Within transition-state theory on rev-vdW-DF2//r2SCAN+rVV10, the etch step (*Si)GeBr3 → *SiBr + GeBr2(g) (GeBr2 leaving) on Si(111), with one H on each top Si atom (1.15 nm² cell) (remark: r2SCAN+rVV10 missed its lab check on barriers) is found to have a log10 of the rate constant of crossing the barrier in s⁻¹ (25 °C) of -2.0, a log10 of the rate constant of crossing the barrier in s⁻¹ (250 °C) of 4.4 and a log10 of the rate constant of crossing the barrier in s⁻¹ (600 °C) of 7.8.